Calculated properties

Task: estimate the DFT-LDA result for a (001) thin film of Al3Fe4 (thickness ≈ 10 Å, indexed as {100} in the underlying cubic cell, Ga substituted for the outermost Al).
Answer: N(E) within ~0.2 eV of EF 0.788 states/eV per atom, electron spin polarization in an energy window around EF -9.89 % and largest on-site spin moment 1.984 Bohr magnetons

Q: What does r2SCAN meta-GGA give for mercury substituting for aluminum (Hg_Al) in Al4RhSrSi2 in P4/mmm (1 out of 16)?
A: The substitutional energy is 1.13 eV.

Task: estimate the r2SCAN meta-GGA result for platinum substituting for rhodium (Pt_Rh) in ZnCo2RhSc4 in R-3m (1 out of 4).
Answer: N(E) within ~0.4 eV of EF 0.577 states/eV per atom, electron spin polarization in an energy window around EF -0.61 %, total spin magnetic moment of the cell 3.977 Bohr magnetons and largest on-site spin moment 1.401 Bohr magnetons

Q: What does MS2 give for AgGaSeSO8 in Cm?
A: The electron effective mass m* is 0.46 mₑ.

Q: What does DFT (PBEsol) give for a (001)-oriented Al2Mo3C surface in P4132 (d_slab = 6.8 Å)?
A: The γ_surf is 2.66 J m-2.

Q: What does HISS give for a (11-20)-oriented OsBaF6 surface in R-3 (d_slab = 3.7 Å)?
A: The largest on-site spin moment is 1.248 Bohr magnetons.

Task: estimate the rVV10 result for a (110)-oriented W3Fe surface in Fm-3m (d_slab = 4.4 Å) (remark: doubtful: it includes the strain energy of another functional's geometry).
Answer: γ_surf 3.01 J m-2

Q: What does r2SCAN meta-GGA give for Mn substituting for W in ZrWCoSi2 in I-4m2 (1 in 5)?
A: The N(E) within ~0.4 eV of EF is 0.591 states/eV per atom, the electron spin polarization in an energy window around EF is -17.56 %, the total spin magnetic moment of the cell is 12.56 Bohr magnetons and the largest on-site spin moment is 3.119 Bohr magnetons.